WMoO₆, 2D form
functional: GGA-PBE
remark: doubtful
WF: 7.84 eV

Fe₂NF [R3̄m]
functional: GGA-PBEsol
ΔHf: -0.59 eV atom⁻¹

SnGeO4 [I41md], -1.5% biaxial strain in the (001) plane
functional: revPBE+D3
V/N: 11.2 A^3/atom

Sr₂In₂AlPb [P3m1]
functional: optB88-vdW
remark: doubtful: it includes the strain energy of another functional's geometry
ΔHf: -0.41 eV atom⁻¹